crystal & system & functional & remark & O 1s binding energy shift without final-state effects, relative to the O average in the defect-free film [eV] & initial-state chemical shift of the O 1s XPS binding energy from the same atom's defect-free value [eV] \\
\hline
low-density non-crystalline InGaZnO$_4$ (mass density 4.75 g/cm³) & O atom (bonded to 1 In, 1 Ga and 1 Zn; 3.74 Å from the defect) at interstitial H (charge -1; as a hydroxyl; nearest metals Zn at 2.4 Å, Zn at 2.4 Å, Zn at 2.5 Å, Zn at 2.5 Å and Ga at 2.6 Å) & r²SCAN & not checked against measurements; a learned potential made the glass; it may ionize in a larger cell; metals trap two of the electrons, and in HSE06 such forms are almost never as stable as charge +1; without the cell's charged background, about 0.2 eV higher per unit of positive charge; with the core hole its sign may differ & 0.01 & 0.03 \\
amorphous mixed oxide of indium, gallium and zinc in the atomic proportions 2:3:1 & O atom (bonded to 1 In, 1 Ga and 1 Zn; 3.51 Å from the defect) at an O vacancy (charge +2; the missing O was bonded to 2 In, 1 Ga and 1 Zn; nearest metals Ga at 1.7 Å, Zn at 2.1 Å, In at 2.4 Å, In at 2.5 Å and In at 3.5 Å) & r²SCAN & not checked against measurements; a learned potential made the glass; includes a lasting rearrangement of the glass; without the cell's charged background, about 0.2 eV higher per unit of positive charge; with the core hole its sign may differ & -0.03 & -0.20 \\